initially bare amorphous Al2O3, after replacing 9.9 O per nm² by S (1.11 nm² cell) was studied in r2SCAN+rVV10 (remark: a rebuilt layer, which a real surface needn't reach; one patch of a glass that a learned potential made; the slab may be too thin), where its ⟨q_Bader⟩ before modification, lifted surface Al bonded to 3 added S equals 2.58 e, its mean q_Bader(Al) after modification, lifted surface Al bonded to 3 added S atoms equals 2.43 e, its d_avg of uncleaved aluminum–oxygen back bonds before the surface is modified (surface Al subsequently raised and coordinated by 3 added S) equals 1.865 angstrom and its mean intact Al–O back-bond length after modification for a raised surface Al atom bound to 3 added S equals 1.845 angstrom.